Simulation summary

With optB88-vdW//rev-vdW-DF2, we obtain for atomic B adsorbed on Si-terminated TaSi2(10-12) (remark: the same calculation in rev-vdW-DF2 missed its lab check) an E_form using BH3 gas and H2 gas as references of -0.85 eV.
With r²SCAN+rVV10//rev-vdW-DF2, we obtain for atomic H adsorbed on Al-terminated RuAl(100) precovered with 9.3 Al per nm² (1.07 nm² cell) (remark: the same calculation in rev-vdW-DF2 missed its lab check on clean surfaces) a H2(g)-referenced formation energy of -0.18 eV and an adsorption energy penalty vs. the clean surface (positive = weaker binding) of -0.08 eV.
Calculations on NiCp adsorbed on Al/Ni-terminated NiAl(110) precovered with 12.8 Al per nm² (surface cell area 0.94 nm²) with optB88-vdW//rev-vdW-DF2 (remark: the same calculation in rev-vdW-DF2 missed its lab check on clean surfaces) yield a formation energy E_f with respect to solid nickel and gaseous CH4 and H2 of 4.20 eV and an adsorption energy penalty vs. the clean surface (positive = weaker binding) of -0.72 eV.
With RPBE//rev-vdW-DF2, we obtain for cyclo[CCCHCHCH] adsorbed on Mo/N-terminated β-Mo2N(001) (remark: the same calculation in rev-vdW-DF2 missed its lab check) an E_form using CH4 gas and H2 gas as references of 6.26 eV.
Calculations on Al(acac) adsorbed on Co(0001) (acac: acetylacetonate) with optB88-vdW//rev-vdW-DF2 (remark: the same calculation in rev-vdW-DF2 missed its lab check) yield a formation energy taking Al(s), CH4(g), H2O(g) and H2(g) as the reference states of 2.06 eV.
With HSE, we obtain for O interstitial in amorphous In-Ga-O (In:Ga = 2:1) (at a site where it rests at charge 0 as a peroxide ion, with O bonded to In at 2.26 Å, In at 2.35 Å, and O bonded to Ga at 1.93 Å, In at 2.21 Å, In at 2.40 Å, Fermi level at the conduction band minimum, against ½O2) (remark: a learned potential made the glass; not checked against measurements, and a related check on crystals missed; one site in one model) an E_f (q = 0) of 1.25 eV.
With rev-vdW-DF2, we obtain for Mo(CO)2 adsorbed on Si-terminated t-MoSi2(112) (remark: this method missed its lab check) a formation energy taking Mo(s), CH4(g), H2O(g) and H2(g) as the reference states of 2.27 eV.
Calculations on CH3CC adsorbed on Si-terminated IrSi(011) (axes b < a < c) with optB88-vdW//rev-vdW-DF2 (remark: the same calculation in rev-vdW-DF2 missed its lab check) yield an E_form using CH4 gas and H2 gas as references of 3.62 eV.
With optB88-vdW//rev-vdW-DF2, we obtain for CH3CH2CHC* on Mo(110) (remark: the same calculation in rev-vdW-DF2 missed its lab check; some starts fell apart, so it may be short-lived) an E_form using CH4 gas and H2 gas as references of 2.29 eV.
Calculations on NHN* on Ru(10-15) with optB88-vdW//rev-vdW-DF2 (remark: the same calculation in rev-vdW-DF2 missed its lab check) yield an E_form using NH3 gas and H2 gas as references of 0.26 eV.
With optB88-vdW//rev-vdW-DF2, we obtain for CHCHCHCCH adsorbed on the Al-terminated θ-CuAl2(001) surface (remark: the same calculation in rev-vdW-DF2 missed its lab check) an E_form using CH4 gas and H2 gas as references of 5.22 eV.
Calculations on NH on NH-precovered Rh(111) (precoverage 7.9 nm⁻²) (surface cell area 1.01 nm²) with rev-vdW-DF2 (remark: this method missed its lab check on clean surfaces) yield an E_form using NH3 gas and H2 gas as references of 1.19 eV and an adsorption energy penalty vs. the clean surface (positive = weaker binding) of 1.44 eV.
With r²SCAN, we obtain for a single water molecule incorporated molecularly or as two hydroxyl groups in amorphous indium gallium zinc oxide (In:Ga:Zn = 5:1:6) (at a site beside a void where it rests at charge 0 as two hydroxyls, with O bonded to Zn at 2.09 Å, In at 2.27 Å, In at 2.30 Å, and O bonded to Zn at 1.96 Å, Zn at 2.05 Å, Zn at 2.23 Å, Fermi level at the conduction band minimum, against water vapour) (remark: a learned potential made the glass; not checked against measurements, and a related check on crystals missed; without dispersion; one site in one model; includes a lasting rearrangement of the glass) an E_f (q = 0) of -0.86 eV.
With RPBE//rev-vdW-DF2, we obtain for Ti(C2H4)CpCl2 adsorbed on Al-terminated Al3Ti(110) (remark: the same calculation in rev-vdW-DF2 missed its lab check; some starts fell apart, so it may be short-lived) a formation energy taking Ti(s), CH4(g), HCl(g) and H2(g) as the reference states of 6.07 eV.
With HSE, we obtain for one added water molecule (whole or as two hydroxyls) in amorphous Ga-Zn oxide (Ga:Zn = 1:1) (at a site beside a void where it rests at charge 0 as two hydroxyls, with O bonded to Zn at 1.93 Å, Zn at 2.00 Å, Zn at 2.10 Å, and O bonded to Zn at 1.90 Å, Fermi level at the conduction band minimum, against water vapour) (remark: a learned potential made the glass; not checked against measurements, and a related check on crystals missed; without dispersion; one site in one model) an E_f (q = 0) of -0.47 eV.
With r²SCAN, we obtain for a-In-Ga-Zn-O (In:Ga:Zn = 3:1:1) containing an F_i defect (site of a three-coordinate fluoride anion at charge -1, F bound to two In atoms at 2.17 and 2.21 Å and one Ga at 2.18 Å, Fermi energy at the conduction band edge, with respect to ½F2) (remark: a learned potential made the glass; not checked against measurements; one site in one model) an E_f (q = -1) of -2.85 eV.
With HSE, we obtain for amorphous indium gallium oxide (3:1 In:Ga) with one O replaced by F (O site originally coordinated by two Ga (1.84, 1.98 Å) and two In (2.24, 2.43 Å), Fermi level at the CBM, relative to ½F2 and ½O2) (remark: a learned potential made the glass; not checked against measurements; one site in one model) an E_f (q = +1) of -0.99 eV and an E_f (q = -1) of 1.79 eV.
Calculations on a neutral vacancy on the W sublattice (V(W)) in tungsten silicide (WSi2) (I4/mmm, tetragonal) (rich conditions defined by equilibrium with the elemental solids or by vacancy formation energies falling to zero, other intermetallic or compound phases disregarded) with r²SCAN (remark: not checked against measurements; may not be converged with the cell's size) yield an E_f (W-rich) of 3.25 eV and an E_f (Si-rich) of 2.31 eV.
With optB88-vdW//rev-vdW-DF2, we obtain for AlH* on Cu(111) (remark: the same calculation in rev-vdW-DF2 missed its lab check) a formation energy using bulk aluminum and the gas-phase H2 molecule as references of -0.31 eV.
With HISS, we obtain for interstitial fluorine in amorphous InGaZnO4 (site where it relaxes to a fluoride ion in the -1 charge state, F coordinated to two Zn (2.02, 2.06 Å) and one In (2.31 Å), Fermi level at the CBM, referenced to ½F2) (remark: a learned potential made the glass; not checked against measurements; one site in one model) an E_f (q = -1) of -3.66 eV.
Calculations on an O2 molecule at an interstitial site in amorphous InGaZnO with an In:Ga:Zn ratio of 1:2:1 (at a site next to a void, relaxing in charge state 0 to triplet O2 with one O–Zn bond of 2.37 Å and the other O not bonded to any metal, Fermi level at the CBM, relative to O2 gas) with HISS (remark: a learned potential made the glass; not checked against measurements, and a related check on crystals missed; without dispersion; one site in one model; includes a lasting rearrangement of the glass) yield an E_f (q = 0) of 1.04 eV, an E_f (q = -1) of -0.06 eV and an E_f (q = -2) of -1.22 eV.
Calculations on O interstitial in amorphous Ga-Zn-O (Ga:Zn = 1:5) (site-averaged, EF at the CBM, relative to ½O2) with HSE (remark: a learned potential made the glass; not checked against measurements, and a related check on crystals missed) yield an E_f (q = 0) of 0.80 eV and an E_f (q = -2) of -1.47 eV.
With DD-PBE0, we obtain for amorphous indium gallium oxide (1:1 In:Ga) with one O replaced by N (O site originally coordinated by two Ga (1.98, 2.04 Å) and two In (2.16, 2.54 Å), Fermi level at the CBM, relative to ½N2 and ½O2) (remark: a learned potential made the glass; not checked against measurements, and a related check on crystals missed; one site in one model) an E_f (q = +1) of 5.65 eV and an E_f (q = -1) of 3.22 eV.
Calculations on CH3CH(CH)CH3 adsorbed on Al/Co-terminated CoAl(110) with RPBE//rev-vdW-DF2 (remark: the same calculation in rev-vdW-DF2 missed its lab check; some starts fell apart, so it may be short-lived) yield an E_form using CH4 gas and H2 gas as references of 3.58 eV.